First-principles data

compound  symmetry  case  functional  number of Al lattice sites left unoccupied  number of As lattice sites left unoccupied  final N$_{int}$ + N$_{off}$-site + N$_{antisite}$  N$_{repl}$ (same-species replacements)  final PKA distance d$_{final}$ from its starting site [Å]
AlAs  #216  primary Al recoil, primary knock-on atom with 4 bonds to As, given 22.6 eV of kinetic energy along [-1 -0.72 0.65], 11° from head-on with a bonded neighbor, aimed 0.5 Å wide of the As atom 2.4 Å ahead, one 144-atom simulation at 0 K  r2SCAN molecular dynamics  0.00  1  2  0.00  0.3